Hf3ZrC3P (Pmmm, No. 47) was studied in rSCAN, where its density of states within about 0.2 eV of the Fermi energy equals 0.195 states/eV per atom.